HfO2 in P42/nmc, (100) face, tetragonal structure, 17.9 Å slab, relaxed in the 1×1 cell, cut between atomic planes 1.79 Å apart, with Hf and O outermost on both sides, for the O atom 1.82 Å below the outermost atom | r2SCAN (remark: may depend on the slab's thickness) | outward relaxation relative to the bulk-terminated position 0.17 Å | displacement parallel to the surface from the ideal bulk site 0.67 Å | Bader charge -1.29 e | shortest oxygen-hafnium distance 2.009 Å
GeSe2 (amorphous), reaction Ge-Se + H2O → Ge-OH + H-Se of one molecule with one Ge-Se bond, at one 2.36 Å bond picked as typical, with the attacked Ge bonded to 4 Se, and the leaving Se to 2 Ge at an angle of 95° to the bond | r2SCAN+rVV10 (remark: a learned potential made the glass; a higher saddle may lie on the way) | zero-point correction to ETS, with the free gas and the empty glass as reference -0.06 eV
Mo(PF3)3 adsorbed on Si-terminated Mo5Si3(110) | r2SCAN+rVV10//rev-vdW-DF2 (remark: the same calculation in rev-vdW-DF2 missed its lab check) | E_form using solid Mo and HF, PH3 and H2 gases as references -8.00 eV
gaseous W(SiF2CH3)(CH3)5 | ωB97X-D3(BJ) | electric dipole moment 2.86 D
amorphous In-Ga-Zn-O (In:Ga:Zn = 5:1:6), In atom (bonded to 3 O; to 4 O without the defect; 1.88 Å from the defect) at an O vacancy holding one H (charge -1; as H on metal; the missing O was bonded to 2 In and 2 Zn; nearest metals Zn at 1.8 Å, In at 1.9 Å, In at 1.9 Å, Zn at 2.5 Å and Zn at 3.1 Å) | HSE06 on r2SCAN geometries (remark: such values missed their lab check, which had only other elements; a learned potential made the glass; the structure isn't a minimum in HSE06; metals trap two of the electrons, and in HSE06 such forms are almost never as stable as charge +1; the sign means little, as η is near 1) | ¹¹⁵In NQCC (C_Q) -64 MHz
β-ZrF4(100) + 1 ZrF4 unit, ligand transfer F* + AlCl3 → Cl* + AlFCl2, which hands Cl to the added Zr atom (originally bonded to 6 F), 1.54 nm² cell | transition-state theory on ωB97M-V//r2SCAN+rVV10 (remark: r2SCAN+rVV10 missed its lab check on barriers; a lower path may exist; the products lie above the transition state) | log10 of the first-order rate constant in s⁻¹ for reaction of the adsorbed reactant at 150 °C 1.4 | log10 of the first-order rate constant in s⁻¹ for reaction of the adsorbed reactant at 250 °C 3.3 | log10 of the first-order rate constant in s⁻¹ for reaction of the adsorbed reactant at 350 °C 4.6
gas-phase dissociative electron attachment e⁻ + Te(NEtMe)2 → Te(NEtMe)⁻ + NEtMe | ωB97M-V//ωB97X-D3(BJ) (remark: not checked against measurements) | reaction threshold energy from thermochemistry at 0 K 0.06 eV
fluorine loss from adsorbed SiH2F2 (SiH2F2* → SiH2F* + F*) on the Ni/Si-terminated NiSi(010) slab with bulk axes b < a < c | rev-vdW-DF2 (remark: this method missed its lab check) | activation energy from the adsorbed reactant 0.75 eV | energy of the activated complex relative to the reactant in the gas phase -0.07 eV